Ge4Se3S (space group R3m) / LDA (remark: doubtful: it includes the strain energy of another functional's geometry) / mixing enthalpy with respect to R3m GeSe and R3m GeS 5.226 meV atom⁻¹
Ge2SeS (space group Pm) / PET-OMAD-S (machine-learned potential) (remark: doubtful: it includes the strain energy of another functional's geometry) / mixing enthalpy with respect to R3m GeSe and R3m GeS 5.109 meV atom⁻¹